tetragonal ordered W1.5Mo1.5Al (P-4m2, no. 115) was studied in EAM (force field) (remark: doubtful: it relaxed to a cell whose proportions differ from the given one's by over 8%), where its compression modulus equals 219 GPa.